Simulation summary

- ScRhGaAl4 [P4/mmm], Zn substituting for Al, 1 in 16: DFT-HSE06 substitution energy E_sub 0.36 eV
- intermetallic TiTa2W8 [C2/m], (100)-oriented surface, slab thickness = 15.6 Å: DFT-HSE06 D(E) averaged from about 0.2 eV below to about 0.2 eV above E_F 0.483 states/eV per atom
- intermetallic AgIn5 [I4/mcm], indium-site lead (9-fold site), 1 out of 20: DFT-r2SCAN unit cell dimension a 7.209 Å, unit-cell edge length c 11.64 Å, mean dopant-site bond length (CN = 9) 3.257 Å, ΔV_atom/V_atom 0.678 %
- SrAg2GaSi [I4mm], (100) surface, 8.9 Å film: DFT-PBEsol theoretical electronic band gap 0.00 eV
- InNiO3 (indium nickel oxide) [Pnma], (001)-oriented surface, slab thickness = 5.1 Å: DFT-HSE06 magnetic moment per atom 0.20 μB per atom
- SrYCuSeTe2 [Cmcm], copper-site mercury, 1 out of 6: DFT-PBEsol substitution energy E_sub 1.12 eV
- NbPtGe [P21/m], (010) surface, 5.8 Å film: HSE03 D(E) averaged from about 0.2 eV below to about 0.2 eV above E_F 0.663 states/eV per atom
- NaPd3Si2 (sodium palladium silicide) [Imm2]: DFT-PBEsol D(E) averaged from about 0.4 eV below to about 0.4 eV above E_F 0.245 states/eV per atom
- La3ZrSb5 (lanthanum zirconium antimonide) [P6_3/mcm], neutral antimony vacancy (7-fold site), 36-atom supercell, elemental reference states: DFT (LDA) (remark: doubtful: it includes the strain energy of another functional's geometry) E_form 2.28 eV
- chalcopyrite cadmium silicon diarsenide, cadmium-site gallium, 25% Ga doping: DFT-r2SCAN theoretical largest energy gap near the Fermi level 0.287 eV, theoretical HOMO-LUMO gap 0.000 eV [lab value: undoped CdSiAs2 (I-42d): band gap 1.6 eV]
- intermetallic Au3Sn2 [Fdd2], (100)-oriented surface, slab thickness = 8.6 Å: DFT-PBEsol surface energy σ 0.65 J/m^2
- Hf2NiSi2 (hafnium nickel silicide) [P4/mbm], neutral nickel vacancy, 30 atoms per supercell: r2SCAN+rVV10 D(E) averaged from about 0.4 eV below to about 0.4 eV above E_F 0.367 states/eV per atom
- Ga3Al2P4Sb [R3m]: r2SCAN+SOC (remark: doubtful: it includes the strain energy of another functional's geometry) formation energy from the elements -0.50 eV/atom
- intermetallic VWCr2 [Fm-3m], (110)-oriented surface, slab thickness = 8.3 Å: DFT-PBEsol surface energy σ 3.43 J/m^2
- Sc6Te2Se [C2/m]: DFT-r2SCAN unit cell dimension a 11.53 Å, cell parameter along the b axis 3.864 Å, unit-cell edge length c 9.261 Å, mass density 4.868 g/cm^3, mean NN distance 2.787 Å, conventional unit-cell parameter β 93.33 degrees
- ScRh6As4 (scandium rhodium arsenide) [P-6m2], arsenic-site antimony (9-fold site), 1 out of 12: r2SCAN+rVV10 substitution energy E_sub 0.46 eV
- intermetallic SrPt3 [R-3m], neutral platinum vacancy (site 1 of 3), 36 atoms per supercell: HSE03 D(E) averaged from about 0.4 eV below to about 0.4 eV above E_F 0.490 states/eV per atom
- Ba2BiTaO6 (barium bismuth tantalum oxide) [C2/m], bismuth-site ruthenium, 1 out of 4: BLYP net spin magnetisation per cell 1 μ_B, largest atomic spin magnetic moment 0.701 μ_B
- intermetallic Co3RuNi2Ga6 [I4mm]: DFT-PBEsol magnetic moment per atom 0.04 μB per atom
- TiNb4C4 (titanium niobium carbide) [I4/m], neutral niobium-on-titanium antisite defect, 36 atoms per supercell: r2SCAN+D3(BJ) D(E) averaged from about 0.4 eV below to about 0.4 eV above E_F 0.404 states/eV per atom
- PbFCl-type CeOCl [P4/nmm], (100) surface, 6.0 Å film: DFT (LDA) magnetic moment per atom 0.33 μB per atom
- intermetallic CaMg2Rh [Pnma], magnesium-site indium, 1 out of 16: rev-vdW-DF2 D(E) averaged from about 0.4 eV below to about 0.4 eV above E_F 0.495 states/eV per atom
- Ti5Ge2Si [Fmmm], neutral Ti vacancy (14-fold site), 32-atom cell, from the pure elements: DFT-HSE06 (remark: doubtful: it includes the strain energy of another functional's geometry) E_form 2.48 eV
- CsAsF4 [C2], (100) surface, 11.4 Å film: r2SCAN+SOC (remark: doubtful: it includes the strain energy of another functional's geometry) surface energy σ 0.09 J/m^2
- MgCd5S2Se4 [R3], neutral sulfur vacancy (next to 4 Cd), 24-atom supercell, elemental reference states: r2SCAN+D3(BJ)-ATM E_form 3.31 eV
- BaSrGeO4 [P2_1/m]: r2SCAN+D3(BJ)-ATM formation energy from the elements -2.72 eV/atom
- Cu2AlTeSe2 [Cmc2_1], (110)-oriented surface, slab thickness = 11.9 Å: DFT-HSE06 D(E) averaged from about 0.2 eV below to about 0.2 eV above E_F 0.420 states/eV per atom
- intermetallic Au7AgIn2Sn2 [C2/m], tin-site antimony, 1 out of 4: DFT-PBEsol (remark: doubtful) substitution energy E_sub 0.13 eV
- Ti3Ni3Ge2Si [P-62m], neutral silicon-on-germanium antisite defect, 27 atoms per supercell: DFT-HSE06 D(E) averaged from about 0.4 eV below to about 0.4 eV above E_F 0.412 states/eV per atom
- Mg2ZnCdSSe3 [Cm]: DFT-r2SCAN average volume per atom 25.0 Å³ per atom
- La2Rh4ZnGe3 (lanthanum rhodium zinc germanide) [C222]: DFT-r2SCAN unit cell dimension a 6.007 Å, cell parameter along the b axis 6.009 Å, unit-cell edge length c 10.26 Å
- intermetallic SrNiGa3 [I4mm], gallium-site silicon (6-fold site), 16.7% Si doping: PBEsol+DMFT largest screened d-shell local moment in the paramagnetic phase 0.046 μ_B, largest instantaneous d-shell magnetic moment 0.959 μ_B